Computed values

An O atom (neighbours Zn at 1.83 Å (which has 3 O), Ga at 1.88 Å (4 O), In at 2.08 Å (4 O); 3.21 Å from the defect) at an O vacancy (charge +2; the missing O was bonded to 2 In and 1 Zn; nearest metals Zn at 2.4 Å, Zn at 2.8 Å, In at 2.9 Å, Ga at 3.9 Å and Zn at 4.0 Å) in underdense amorphous InGaZnO₄ of density 4.75 g/cm³ was studied in r2SCAN (remark: such values missed their lab check; a learned potential made the glass; includes a lasting rearrangement of the glass), where its NQCC C_Q for ¹⁷O equals 4.87 MHz and its electric-field-gradient (EFG) asymmetry η equals 0.17.